DFT results

Compound; Symmetry; System; Functional; Theoretical bandgap [eV]
TiCu₃In₂; No. 123; -; HSE06; 0.00
PtAu3; P-6m2; -; optB88-vdW; 0.00
Be₄SO₃; No. 38; -; GGA-PBEsol; 2.84
K₄H₄TeS₃; No. 1; -; GGA-PBEsol; 1.03
ordered Ba₀.₇₅Ca₀.₂₅Te; No. 65; under biaxial strain of +1% in the (001) plane; HSE06; 2.27
Sr₃NbSn₂O₉; No. 164; constrained to the Ba₃NbSn₂O₉ lattice; HSE06; 0.00
TiGeO₄; No. 119; under biaxial strain of -2% in the (001) plane; LDA; 2.56
HfTaSi; No. 129; -; HSE12; 0.00
LuTlS₂; No. 166; constrained to the LaTlS₂ lattice; TPSS; 1.58
VW₂CN₂; No. 38; -; HSE06; 0.00
ordered Ge₀.₂₅Sn₀.₆₂₅Si₀.₁₂₅; No. 35; under biaxial strain of +3% in the (001) plane; GGA-PBEsol; 0.00
ordered Ta₀.₂₅Nb₀.₇₅B; No. 8; -; WC; 0.00